Al4Cu4NiCo (Cm), at p = 3 GPa | PBEsol | DOS near EF (about ±0.2 eV): 0.532 states/eV per atom
V2Ta (Fd-3m), fixed TaMo2 cell | LDA | DOS near EF (about ±0.2 eV): 1.923 states/eV per atom
L12 Ni3Si | PBEsol | DOS near EF (about ±0.2 eV): 0.553 states/eV per atom | avg. Fermi velocity vF: 1.504 10⁵ m/s | isotropic shear modulus μ (Hill approximation): 119.2 GPa | E_VRH: 306.9 GPa | single-crystal elastic constant C11: 355.6 GPa | single-crystal elastic constant C12: 183.6 GPa [experimental value: Young's modulus = 139.3 GPa]
η-Sn4Au (Ccce) | LDA | DOS near EF (about ±0.2 eV): 0.430 states/eV per atom
Ga2MnMgCa (P4/mmm) | r2SCAN | DOS near EF (about ±0.2 eV): 0.360 states/eV per atom | spin polarisation near the Fermi level: 0.29 % | maximum local spin moment: 1.878 μ_B
VMnSe3 (P21/m), biaxial ε∥ = +1.5%, (001) plane | HSE06 | DOS near EF (about ±0.2 eV): 0.111 states/eV per atom | maximum local spin moment: 4.052 μ_B
CuCa3N2O (P4/mmm) | HSE12s | DOS near EF (about ±0.2 eV): 0.442 states/eV per atom
MoN (P63/mmc), +1.5% shear strain between [0001] and [11-20] | PBEsol | DOS near EF (about ±0.2 eV): 0.382 states/eV per atom | total energy per atom referenced to zero strain: 1.641 meV atom⁻¹ | stress in shear: 3.581 GPa
V3Nb5 (P4/mmm) | PBEsol+SOC | DOS near EF (about ±0.2 eV): 1.673 states/eV per atom
SbP5 (Cm), biaxial ε∥ = -3%, (001) plane | rev-vdW-DF2 | DOS near EF (about ±0.2 eV): 0.179 states/eV per atom | total energy per atom referenced to zero strain: 15.60 meV atom⁻¹ | mean in-plane stress (negative in compression): -4.152 GPa
B2 NiMn | MGGAC | DOS near EF (about ±0.2 eV): 0.414 states/eV per atom | avg. Fermi velocity vF: 5.258 10⁵ m/s | spin polarisation near the Fermi level: -30.64 % | maximum local spin moment: 3.863 μ_B
GaAu2Mg (Fm-3m), biaxial ε∥ = +0.8%, (001) plane | r2SCAN | DOS near EF (about ±0.2 eV): 0.267 states/eV per atom | avg. Fermi velocity vF: 11.87 10⁵ m/s
Fe6PtPdNi2 (P4mm) | WC | DOS near EF (about ±0.2 eV): 0.753 states/eV per atom | spin polarisation near the Fermi level: -54.02 % | maximum local spin moment: 2.888 μ_B
Ba6MgAu (I4/mmm) | r2SCAN-L | DOS near EF (about ±0.2 eV): 1.210 states/eV per atom
Hf2VS6 (R-3), -1.5% biaxial strain in the (0001) plane | rev-vdW-DF2 | DOS near EF (about ±0.2 eV): 0.473 states/eV per atom | spin polarisation near the Fermi level: 94.47 % | maximum local spin moment: 0.993 μ_B | total energy per atom referenced to zero strain: 4.774 meV atom⁻¹ | mean in-plane stress (negative in compression): -2.474 GPa
Ni2Co3 (I4/mmm) | PBEsol | DOS near EF (about ±0.2 eV): 1.061 states/eV per atom | spin polarisation near the Fermi level: -71.36 % | maximum local spin moment: 1.657 μ_B